Computed values

interstitial O near the interface of amorphous La2O3 on amorphous SiO2, 3.2 Å into the amorphous La2O3 from interface 1, bonded to 4 La + 1 O at charge +2, bonded to 4 La at charge -2 by TASK (remark: one site in one model; includes a wider rearrangement of the stack; the defect moves or rebonds away from this site; not converged with the cell's size; its depth differs with its charge; the same calculation in HSE06 missed its lab check) -> transition level above valence band of amorphous La2O3 (+2/-2) 0.88 eV